Computed values

At the r2SCAN+U level, the (100) surface of SrV2O(PO4)2 [Pnma] (ending in Sr over O, half a plane of O and P) shows a surface relaxation Δz of the outer Sr atoms (relative to the slab center, outward positive) of -0.22 Å.
At the r2SCAN level, a (11-26)-oriented CrMn₃S₆ surface [#148] (outermost layer 2 S, subsurface S) shows a surface relaxation Δz of the outer S atoms (relative to the slab center, outward positive) of -0.06 Å.